Simulation summary

Q: What does LDA give for ZrTiN2 (R-3m)?
A: The atomic volume is 10.4 Å3/atom.

Task: estimate the PBEsol result for BaSrTi<sub>2</sub>O<sub>6</sub> (BST50) (I4mm, #107) (+2% axial strain in the [100] direction).
Answer: c-axis length 7.892 Å, theoretical density 5.569 g/cm3, mean nearest-neighbour distance 2.095 Å, minimum first-shell coordination distance d<sub>min</sub> of Ba 2.769 Å, d<sub>max</sub> from Ba to its first coordination shell 2.838 Å and average lateral strain -0.578 %

Q: What does GFN1-xTB (tight binding) give for Ge1 Ni8 Si7 (Cm, #8) ((001)-plane biaxial strain: -1.6%) (remark: doubtful: it relaxed to a cell whose proportions differ from the given one's by over 8%)?
A: The atomic volume is 13.7 Å3/atom.

Task: estimate the PBE result for Hg1 Mn1 S2 (P-4m2, #115) (remark: not the ground state; doubtful).
Answer: density of electronic states g(E) within roughly 0.2 eV on either side of the Fermi level 0.037 states/eV per atom and spin polarization near E<sub>F</sub> 33.45 %

Q: What does PBE give for Ba1 Hf1 O6 Sc2 (P4/mmm, #123)?
A: The enthalpy of formation is -2.85 eV per atom.

Task: estimate the SevenNet-l3i5 (machine-learned potential) result for Cd1 Sb2 Sn1 (R3m, #160).
Answer: single-crystal elastic constant C44 4.90 GPa

Q: What does HSE06 give for Cd2 S1 Se1 (C2, #5)?
A: The theoretical band gap is 1.77 eV.

Task: estimate the r2SCAN result for Co1 Hf4 Ir3 Sb4 (P-43m, #215) (-1.5% axial strain in the [111] direction).
Answer: electron effective mass 1.72 m_0

Q: What does HSE06@PBE give for Bi2 Ca2 H4 Mg1 O10 (P-1, #2)?
A: The theoretical minimum direct energy gap is 3.142 eV.

Task: estimate the PBE result for beta-Zn2V2O7 (C2/m).
Answer: minimum first-shell coordination distance d<sub>min</sub> of V 1.700 Å and d<sub>max</sub> from V to its first coordination shell 1.766 Å

Q: What does PBE+U give for Ba1 Cr1 Na1 O3 (Cmce, #64)?
A: The max. atomic spin moment m<sub>s</sub> is 2.970 μB.

Q: What does MACE-MPA-0 (machine-learned potential) give for C1 Lu1 N1 (C2/m, #12) (remark: doubtful: it relaxed to a cell whose proportions differ from the given one's by over 8%)?
A: The enthalpy of formation is -0.68 eV per atom.

Task: estimate the GW (G₀W₀@LDA) result for KCuTiN2 (P-4m2) (+1% biaxial strain in the (001) plane, other dimensions held).
Answer: theoretical minimum direct energy gap 2.053 eV

Q: What does PW91 give for CoAs (cobalt arsenide) (Pnma, #62) ((001)-plane biaxial strain: +3%)?
A: The density of electronic states g(E) within roughly 0.2 eV on either side of the Fermi level is 0.661 states/eV per atom, the spin polarization near E<sub>F</sub> is 2.48 % and the max. atomic spin moment m<sub>s</sub> is 0.134 μB.

Q: What does r2SCAN give for baddeleyite-type TaNO (-3.6% axial strain in the [001] direction)?
A: The lowest optical phonon frequency at Γ (imaginary shown as negative) is 124.9 cm⁻¹.

Task: estimate the LDA result for a nanosheet of SnO<sub>2</sub> (tin dioxide).
Answer: enthalpy of formation -1.59 eV per atom

Q: What does SevenNet-l3i5 (machine-learned potential) give for Al3 N1 Sb2 (I-4m2, #119) (remark: doubtful: it relaxed to a cell whose proportions differ from the given one's by over 8%)?
A: The enthalpy of formation is -0.18 eV per atom.

Q: What does LDA give for O3-sodium cobalt oxide (-3% axial strain in the [0001] direction)?
A: The theoretical minimum direct energy gap is 0.826 eV.

Q: What does PBEsol give for Ge1 O10 Zr4 (I4/mmm, #139)?
A: The cell length a is 3.551 Å, the c-axis length is 25.13 Å, the theoretical density is 6.261 g/cm3, the mean nearest-neighbour distance is 2.168 Å, the minimum first-shell coordination distance d<sub>min</sub> of O is 2.138 Å and the d<sub>max</sub> from O to its first coordination shell is 2.550 Å.

Task: estimate the PBEsol result for As1 Bi1 Co1 Rh1 (P3m1, #156).
Answer: atomic volume 17.2 Å3/atom

Q: What does PBEsol give for Ge1 O8 Si3 (P-4, #81)?
A: The atomic volume is 15.3 Å3/atom.

Q: What does PBE+U give for Ba2CrV2O9 (P21)?
A: The enthalpy of formation is -2.68 eV per atom.

Task: estimate the PBEsol result for F8 Mn3 Pt1 (P-42m, #111) (constrained to the Mn<sub>3</sub>NiF<sub>8</sub> lattice).
Answer: magnetic moment 0.25 Bohr magnetons per atom

Q: What does PBE give for TaMoO4 (P21/c)?
A: The ⟨d<sub>NN</sub>⟩ (Mo site, 6-fold coordination) is 2.124 Å.

Q: What does PBE give for NbP (niobium phosphide) (P-6m2, #187)?
A: The transverse acoustic velocity v<sub>T</sub> in polycrystalline form is 4.206 km s⁻¹ and the θ<sub>D</sub> from elastic constants is 551.4 K.

Q: What does r2SCAN give for As2 In3 P1 (C2, #5) (C2 chemical order, 56% hetero-pairs)?
A: The atomic volume is 27.5 Å3/atom.

Q: What does PBEsol give for Ga1 N3 Sc1 Y1 (P3m1, #156)?
A: The electron effective mass is 0.35 m_0.

Q: What does PBEsol give for Li2 Mo1 Pb1 Se4 (Pmm2, #25) (at p = 2 GPa)?
A: The atomic volume is 20.7 Å3/atom.

Q: What does PBE give for Co3 Rh2 Sr8 (P4mm, #99)?
A: The enthalpy of formation is 0.31 eV per atom.

Q: What does PBEsol give for C2 Ge1 Si3 (Cm, #8) (-2.4% equibiaxial strain in (001), other strain components zero)?
A: The mean nearest-neighbour distance is 1.948 Å, the minimum first-shell coordination distance d<sub>min</sub> of C is 1.854 Å and the d<sub>max</sub> from C to its first coordination shell is 2.073 Å.

Task: estimate the PET-OMAD-S+D3(BJ) (machine-learned potential) result for Cd1 P1 Se3 (R-3, #148) ((0001)-plane biaxial strain: +2%).
Answer: atomic volume 22.9 Å3/atom

Q: What does TPSS give for ZrTiO4 (P-4m2) (at 10 GPa) (remark: doubtful)?
A: The hole effective mass (harmonic mean over directions) is 1.111 m_0.